DFT results

OsPtO4 (space group No. 65) by PBE => density of states within about 0.4 eV of the Fermi level 0.520 states/eV per atom
La4ScIn3O12 (space group No. 2) by PBE => mean electron mass 0.53 m_e
Ta2O5 (space group Cmmm), Mo substituting for Ta, 1 in 8 by PBE => substitution energy 3.54 eV
2H-WSSe, free-standing 2D crystal, 2 layers thick by HSE06 (remark: doubtful) => electron affinity 3.14 eV
ordered PbS0.5Se0.5 (space group No. 166) by MACE-MPA-0 (machine-learned potential) => volume 28.7 Å³/atom
RuGeS (space group Pmn21) by r²SCAN => lattice constant a 2.969 Å, lattice constant b 5.312 Å, lattice constant c 6.064 Å
BiSbSeSTe (space group Cm) by PBE+D3(BJ) => lattice constant a 7.135 Å, lattice constant b 4.119 Å, lattice constant c 9.805 Å, density 6.763 g/cm³, mean distance to the nearest neighbour 2.848 Å, mean distance from Se to its 3 nearest neighbours 2.857 Å
ordered SiSe0.5S1.5 (space group No. 8) by PBE+D3(BJ) => density 2.607 g/cm³, mean distance to the nearest neighbour 2.171 Å, lattice constant a 11.06 Å, lattice constant b 5.601 Å, lattice constant c 5.462 Å, β of the conventional cell 119.4 °